Computed values

A Zn atom (bonded to 4 O; 3.81 Å from the defect) at interstitial H (charge -1; as H on metal; nearest metals Zn at 1.7 Å, Zn at 1.7 Å, Ga at 2.8 Å, Zn at 3.4 Å and Ga at 3.5 Å) in InGaZnO4 (amorphous) was studied in LAK on r2SCAN geometries (remark: such values missed their lab check; a learned potential made the glass; usually not the lowest form at this charge; includes a lasting rearrangement of the glass), where its quadrupole coupling C_Q of ⁶⁷Zn equals -17.8 MHz.